Calculated properties

We ran r2SCAN+rVV10 on a W3Si4(103) slab [#139] and found that its workfunction is 5.0 eV.
When the (0001) surface of Bi2In2Te5 [P-3m1] is calculated with r2SCAN+rVV10, the workfunction is 4.6 eV.
When a NbCuAl2(212) slab [#123] is calculated with r²SCAN, the workfunction is 4.3 eV.
We ran r2SCAN+rVV10 on a rutile iridium(IV) oxide(110) slab and found that its workfunction is 6.0 eV.
When a Fe4Pd5(100) slab [#139] is calculated with r²SCAN, the workfunction is 4.4 eV.
When a NiZnSb2(11-20) slab [#164] (spin-paired calculation) is calculated with r²SCAN, the workfunction is 4.4 eV.
When a CaZn2Si2(111) slab [#12] is calculated with r2SCAN+rVV10, the workfunction is 4.1 eV.
When the (112) surface of Y4Ga2O [I4/mmm] is calculated with r2SCAN+rVV10, the workfunction is 3.9 eV.
We ran r2SCAN+rVV10 on a Sc4GaS2(012) slab [#63] and found that its workfunction is 3.9 eV.
We ran r²SCAN on an Y3GeN2(10-10) slab [#194] and found that its workfunction is 2.5 eV.
When the (110) surface of YMg10Ag2 [Fmmm] is calculated with r²SCAN, the workfunction is 3.6 eV.
We ran r2SCAN+rVV10 on a Nb5S2(001) slab [#139] and found that its workfunction is 4.2 eV.
When a GeNbTe6(10-1) slab [#12] is calculated with r2SCAN+D4, the workfunction is 4.2 eV.
When a Co2Ta4Se13(40-1) slab [#12] (spin-paired calculation) is calculated with r2SCAN+rVV10, the workfunction is 4.9 eV.
We ran r²SCAN on a CaNi5(11-21) slab [#191] (spin-paired calculation) and found that its workfunction is 4.0 eV.
When a Hf3BTe3(001) slab [#11] is calculated with r²SCAN, the workfunction is 4.9 eV.
When a V2CrRe(311) slab [#225] is calculated with r²SCAN, the workfunction is 3.9 eV.
When a Sc5Ru3(0001) slab [#193] is calculated with r²SCAN, the workfunction is 3.3 eV.
We ran r²SCAN on a LaPd2In2(013) slab [#11] and found that its workfunction is 3.6 eV.
We ran r²SCAN on the (010) surface of La5Te3 [Pnma] and found that its workfunction is 2.9 eV.
We ran r2SCAN+rVV10 on a Ca3Pd2(10-11) slab [#148] and found that its workfunction is 3.0 eV.
We ran r²SCAN on a BaPt5(30-31) slab [#191] and found that its workfunction is 4.2 eV.
When a Ba3Au2(10-10) slab [#148] is calculated with r²SCAN, the workfunction is 2.5 eV.
When a SrCa2Ag(041) slab [#63] is calculated with r²SCAN, the workfunction is 2.5 eV.